Calculated properties

At the r²SCAN level, LiTaO3 in R3c (LiNbO3-type structure, in tension along [10-11], other stresses relaxed) (remark: past the first instability in r2SCAN) shows a volumetric strain at a tensile strain of 10% of 7.2 %.

According to a mean-field microkinetic model on r²SCAN+rVV10//rev-vdW-DF2 (worse than guessing on published processes), thermal ALD of CuAl on Al/Cu-terminated η2-CuAl(001) (axes b < c < a) from Cu(hfac)(cod), then AlH(CH3)2 (doses: 10 Pa for 2 s then 100 Pa for 10 s, with 5 s purges, cod: 1,5-cyclooctadiene, hfac: hexafluoroacetylacetonate) (remark: this model missed its lab check; the precursor already loosens a ligand as it lands; the model has no sink for the precursor's carbon, so any that stays limits growth; some by-products' volatility is assumed; saturation is unsure, as dense layers rebuild the surface; the cycles deposit an excess of the co-reactant's metal, with solid Al2O3 favoured; the co-reactant alone keeps depositing its own metal; not yet steady) has a net areal density of Al atoms added per cycle at 300 °C of 9200 atoms/nm² and a net areal density of Cu atoms added per cycle at 300 °C of 0.00 atoms/nm².

At the r²SCAN+rVV10 level, the band of the Si-O stretch of OH bonded to Hf and Si (one mode per cell) at the reacting site before the step O-HfCl3* + H2 → O-HfHCl2* + HCl (earlier: HfCl4 binds at O-H and loses Cl as HCl) on α-cristobalite SiO2(101) with 4.9 single silanols per nm² (1.6 nm² cell) (remark: not checked against measurements; less sure, as it couples to atoms that were held) shows an infrared band strength per cell for out-of-plane polarisation of 37 km/mol.

According to r²SCAN+rVV10//rev-vdW-DF2, *SiCl₃CH₃ → *SiCl₂CH₃ + *Cl on the Co/Si-terminated CoSi₂(110) facet (remark: the same calculation in rev-vdW-DF2 missed its lab check) has an E_a from the adsorbed reactant of 0.65 eV and a transition-state energy referenced to the vapor-phase reactant of 0.11 eV.

At the r²SCAN-D4/SMD//B3LYP-D4 level, CH₃C(O)OOH + Si(OH)₃(SiH₂CH₃) → CH₃COOH + Si(OH)₃(OSiH₂CH₃) (in water) (solutes in molecular (undissociated) form, 1 M in pure water, implicit solvation only) (remark: checked against only a few measurements) shows a ΔG_rxn at 25 °C of -543.9 kJ/mol.

According to rev-vdW-DF2, the reaction Al(N(CH3)2)3* → Al(N(CH3)2)2* + N(CH3)2* on Al/Ni-terminated NiAl(110) precovered with 2.4 dmap per nm² (1.64 nm² cell, dmap: 1-dimethylamino-2-propoxide) (remark: the layer has a lower arrangement that the search missed; the surface itself rearranges; the layer rearranges into a higher form than its reference, and a lower one may exist) has a r(Al···N) of the scissile bond in the transition structure of 3.11 Å, a magnitude of the TS imaginary frequency with the slab atoms held fixed of 104 1/cm, a net Bader charge of the adsorbate at the transition state of -0.39 e and a ZPE correction to E_a,fwd of -0.05 eV.

According to CCSD(T)//ωB97X-D3(BJ), the protonolysis reaction Ti(CH₃)Cl₃ + (CH₃)₂NNH₂ → Ti(CH₃N(CH₃)NH)Cl₃ + CH₄ in the gas phase (remark: the same calculation in ωB97M-V missed its lab check on transition metals' reaction enthalpies) has a ΔH of reaction at 298 K of -174.6 kJ/mol.

According to r²SCAN + T-matrix, Fe in an interstitial position in carbon (C) in Fd3̄m (defect charge of -2) (remark: not checked against measurements) has a lowest resonance frequency in phonon scattering from the phase shifts, including broad resonances of 8.2 THz.

According to HSE, C_O + F near the interface of amorphous Al₂O₃ on amorphous InGaZnO₄ (z = 1.2 Å into amorphous InGaZnO₄, with z = 0 at interface 1) (remark: one site in one model; includes a wider rearrangement of the stack; an unsure charge correction; its depth differs with its charge; not checked against measurements) has a passivation energy with respect to molecular F₂ for E_F at midgap of amorphous InGaZnO₄ (exothermic < 0) of -2.54 eV and a passivation reaction energy with HF as source and 1/2 H₂ as by-product, E_F at mid-gap of amorphous InGaZnO₄ (negative if exothermic) of 0.36 eV.

At the HSE06 on r²SCAN geometries level, an O atom (bonded to 3 Ga at 1.84 to 1.92 Å) in amorphous Ga-Zn oxide (Ga:Zn = 1:2) (defect-free, quenched sample 7) (remark: such values missed their lab check; a learned potential made the glass) shows a ¹⁷O quadrupolar coupling constant C_Q of 5.94 MHz.

At the r²SCAN+rVV10 level, the etch step Br2(g) → Br (held as an anion, near the surface but with no covalent bond to it) + Br (on a further Si and its neighbour Si), with the surface's Si-Si parted (the first reaction of Br2 near the Si-Si chain bond of (*Si)(*SiH)2SiBr) on Si(110), with one H on each top Si atom (1.25 nm² cell) (remark: not checked against measurements) shows a ΔE_ads prior to reaction (< 0 when bound) of -0.33 eV and an E_rxn (product minus isolated reactants) of 0.18 eV.

At the optB88-vdW//rev-vdW-DF2 level, CH₂CCH* → CH₂CC* + H* on Al/Cu-terminated θ-CuAl₂(101) (remark: not checked against measurements) shows a ΔE_rxn (species adsorbed separately) of 0.45 eV.

According to ωB97X-D3(BJ), the transition state of the gas-phase ligand exchange SiH2(OCH3)2 + SiH4 → SiH3OCH3 + SiH3OCH3 (singlet-state reaction) has a magnitude of ν_imag of 211 1/cm, a Si···Si separation in the additional bonding interaction between the two reactants of 2.83 Å, an additional inter-reactant Si–Si bond order (Mayer) of 0.17 and a Hirshfeld group charge Q of the atoms originating from the first reactant of 0.09 e.

According to rev-vdW-DF2, HF adsorbed on Si-terminated NbSi2(10-12) precovered with 16.3 F per nm² (1.53 nm² cell) (remark: the surface itself rearranges; the layer has a lower arrangement that the search missed; may include a further rebuilding of the surface) has an adsorbate F–H bond length of 0.94 Å.

At the PBEsol on HSE06 geometries level, the complex formed by a Sn dopant on a Ga site and a Ca dopant on a Ga site in wurtzite gallium nitride in P6₃mc (charge +1, spin 1/2, about C1 symmetry, nucleus: Ga with 4 N at 1.92 to 1.99 Å, 1.99 Å from the atom with the most spin) (remark: the isotropic part lacks core polarization) shows a ⁶⁹Ga isotropic hyperfine coupling of -53.3 MHz and a ⁶⁹Ga anisotropic hyperfine parameter b (A∥ = a + 2b) of -2.03 MHz.

According to r²SCAN, the complex formed by a N dopant on an O site and a N dopant on an O site in rutile tin dioxide in P4₂/mnm (charge +2, C1 symmetry, local vibrational mode: the only one, mainly a stretch of N-N) has a mode kinetic energy fraction on one of the two defect N atoms of 0.51, a fraction of the mode's kinetic energy on the other of the two defect N atoms of 0.49 and an angle of the mode eigenvector to the crystallographic c axis at one of the defect's two nitrogen atoms of 53 degrees.